Simulation summary

V_Ge near the pseudomorphic Ge/Si(001) interface, 0.7 Å into the Ge from interface 1, at a site bonded to 2 Ge + 2 Si
functional: HISS
remark: one site in one model; shallow levels aren't counted
stable defect charge at E$_F$ − E$_V$ = 0, with E$_V$ that of Ge: 0.00 e
most stable charge state for a Fermi level at the Ge conduction-band edge: -2 e

N_Ge at a Ge dangling-bond site backed by three Ge atoms near the Ge(001)/SiO$_2$ interface, 1.0 Å into the Ge from interface 2
functional: TASK
remark: one site in one model; shallow levels aren't counted
stable defect charge at E$_F$ − E$_V$ = 0, with E$_V$ that of Ge: 0.00 e
most stable charge state for a Fermi level at the Ge conduction-band edge: -1 e

interstitial hydrogen near the interface between Al$_2$O$_3$ and Ge(001), 3.9 Å into the Ge from interface 1, the upper (001) face of Ge against Al2O3, bonded to 2 Ge at charge +1, bonded to 1 Ge at charge -1
functional: TASK
remark: one site in one model; shallow levels aren't counted
stable defect charge at E$_F$ − E$_V$ = 0, with E$_V$ that of Ge: 1 e
most stable charge state for a Fermi level at the Ge conduction-band edge: -1 e